When a neutral vacancy on the Se sublattice (V_Se) in Hg2ZnSeTe2 (P3m1) (simulation box of 24 atoms) is calculated with DFT-PBEsol, the calculated ε(lowest unoccupied) − ε(highest occupied) is 0.000 eV.
We ran sX-LDA on a neutral Cr-on-Si antisite (Cr_Si) in chromium disilicide (CrSi2) (Fddd) (simulation box of 36 atoms) (remark: doubtful: the moment doesn't fit the electron count, so bands are partly filled on this k-mesh) and found that its calculated ε(lowest unoccupied) − ε(highest occupied) is 0.000 eV, its total spin magnetic moment of the cell is 3.5 Bohr magnetons and its largest on-site spin moment is 3.882 Bohr magnetons.
When a Cd-on-Ga substitution (Cd_Ga) (site 1 of 4) in In4Ga4SSe7 (Cm) (sublattice concentration 1/8) is calculated with DFT (LDA), the calculated ε(lowest unoccupied) − ε(highest occupied) is 0.000 eV.
We ran TASK on a Si-on-As substitution (Si_As) in Cs3Na3As2 (R-3m) (sublattice concentration 1/8) (remark: doubtful: the cell's symmetry or starting geometry may have kept it from a lower structure) and found that its calculated ε(lowest unoccupied) − ε(highest occupied) is 0.000 eV.
When Hf4SSeTe6 (Pm) is calculated with GAM, the calculated ε(lowest unoccupied) − ε(highest occupied) is 0.000 eV.
We ran N12 on Bi substituting for Hg in HgTe (F-43m) (1 in 16) and found that its calculated ε(lowest unoccupied) − ε(highest occupied) is 0.000 eV.
We ran DFT-HSE06 on a neutral F vacancy (4-fold site) in Rb2KMnF6 (I4/m) (30-atom cell) and found that its calculated ε(lowest unoccupied) − ε(highest occupied) is 2.193 eV, its total spin magnetic moment of the cell is 13 Bohr magnetons and its largest on-site spin moment is 4.307 Bohr magnetons.
We ran GFN1-xTB (tight binding) on a neutral vacancy on the Se sublattice (V_Se) (site 4 of 4) in NbW2ReSe8 (Imm2) (simulation box of 24 atoms) (remark: doubtful: it relaxed to a cell whose proportions differ from the given one's by over 8%) and found that its calculated ε(lowest unoccupied) − ε(highest occupied) is 0.000 eV.
When a Cu-on-Ni substitution (Cu_Ni) in BaCo3NiO8 (R-3m) (sublattice concentration 1/4) is calculated with r2SCAN+rVV10 (remark: doubtful), the calculated ε(lowest unoccupied) − ε(highest occupied) is 0.045 eV.
We ran mBEEF on In4P3Sb (P1) and found that its calculated ε(lowest unoccupied) − ε(highest occupied) is 0.168 eV.
We ran DFT-HSE06 on Ti substituting for Y in gamma-Y2Si2O7 (P21/c) (1 in 8) and found that its calculated ε(lowest unoccupied) − ε(highest occupied) is 3.272 eV, its total spin magnetic moment of the cell is 1 Bohr magnetons and its largest on-site spin moment is 0.899 Bohr magnetons.
We ran PBEsol+D3 on a neutral vacancy on the As sublattice (V_As) (site 3 of 4) in Ga6AlAs4Sb3 (Cm) (simulation box of 42 atoms) and found that its calculated ε(lowest unoccupied) − ε(highest occupied) is 0.000 eV.
When Sn substituting for W (next to 6 Te) in W2Mo2STe7 (P3m1) (1 in 6) is calculated with rVV10 (remark: doubtful: the moment doesn't fit the electron count, so bands are partly filled on this k-mesh), the calculated ε(lowest unoccupied) − ε(highest occupied) is 0.000 eV.
We ran DFT-HSE06 on a Ga-on-Sn substitution (Ga_Sn) (next to 1 Ge, 1 Si and 2 Sn) in Sn3Ge5Si6 (P1) (sublattice concentration 1/6) and found that its calculated ε(lowest unoccupied) − ε(highest occupied) is 0.000 eV.
We ran DFT-PBEsol on a Hf-on-Sc substitution (Hf_Sc) (site 2 of 5) in scandium(III) telluride (Sc2Te3) (P-1) (sublattice concentration 1/16) and found that its calculated ε(lowest unoccupied) − ε(highest occupied) is 0.000 eV.
We ran AM05 on a Bi-on-Mo substitution (Bi_Mo) in Mo3Te4 (R-3) (sublattice concentration 1/12) and found that its calculated ε(lowest unoccupied) − ε(highest occupied) is 0.000 eV.